First-principles data

aqueous-phase reaction between S(O)2(OH)(OOH) and GeH2(SiH3)2 forming H2SO4 and GeH(OH)(SiH3)2, pure water as a continuum only, non-dissociated solutes at 1 mol/L
functional: LC-ωPBE-D3(BJ)/SMD//B3LYP-D4
remark: checked against only a few measurements
reaction free energy at 25 °C: -372.0 kJ mol⁻¹